Simulation summary

With DFT-PBE, we obtain for KWN2F (P4/mmm) a density of states within about 0.2 eV of the Fermi level of 0.317 states/eV per atom.
With PW91, we obtain for TaMo (Cmmm) (+2.25% biaxial strain in the (100) plane) a density of states within about 0.2 eV of the Fermi level of 0.753 states/eV per atom and a mean Fermi velocity of 6.329 10⁵ m/s.
With rev-vdW-DF2, we obtain for MoRh9 (P-6m2) a density of states within about 0.2 eV of the Fermi level of 1.433 states/eV per atom.
Calculations on RuNiBi2 (P-3m1) (+0.8% biaxial strain in the (0001) plane) with DFT-PBEsol yield a density of states within about 0.2 eV of the Fermi level of 0.746 states/eV per atom.
Calculations on LaZn2 (Imma) with AM05 yield a density of states within about 0.2 eV of the Fermi level of 0.834 states/eV per atom.
Calculations on Cd3ZnSe4 (R-3m) with DFT-r2SCAN yield a density of states within about 0.2 eV of the Fermi level of 0.211 states/eV per atom.
With TPSS, we obtain for NbMo (Cmmm) (-1.5% biaxial strain in the (100) plane) a density of states within about 0.2 eV of the Fermi level of 0.625 states/eV per atom and a mean Fermi velocity of 7.612 10⁵ m/s.
With DFT-PBEsol, we obtain for Li2Sn2C3 (R3m) (-0.8% biaxial strain in the (0001) plane) a density of states within about 0.2 eV of the Fermi level of 0.311 states/eV per atom, an energy relative to the unstrained cell of 1.220 meV/atom and a mean in-plane stress, positive in tension of -1.691 GPa.